compound & space group & case & method & Einstein wavenumber ν̃_E in the stiffest direction with the remaining atoms held fixed [1/cm] \\
\hline
quartz (SiO$_2$) & P3$_2$21 & point defect N$_{O}$, charge 0, C1 symmetry, atom: the defect's N, with 2 Si as neighbours & HSE06 at r2SCAN's lattice & 981 \\